{"formula": "Ba3Ge2In3O14Sb", "sg": "P321", "xc": "PBEsol", "volume [Å³/atom]": 16}
{"formula": "AsGa3PSb", "sg": "P3m1", "xc": "PBEsol", "elastic constant C33 [GPa]": 136.9, "elastic constant C44 [GPa]": 34.90, "Poisson's ratio (Hill average)": 0.252, "Vickers hardness (empirical estimate) [GPa]": 5.853, "longitudinal speed of sound in a polycrystal [km/s]": 4.784, "transverse speed of sound in a polycrystal [km/s]": 2.755}
{"formula": "AuBi3O6", "sg": "P2/m", "xc": "r2SCAN", "remark": "without LO-TO splitting", "highest zone-center phonon [cm-1]": 602}
{"formula": "Bi2Ge3SeTe5", "sg": "R3m", "xc": "HSE06", "calculated band gap [eV]": 0.0}